NiCoB2 in Pmn2_1
functional: SevenNet-l3i5 (machine-learned potential)
lowest zone-center optical phonon frequency (negative if imaginary): 138.4 cm^-1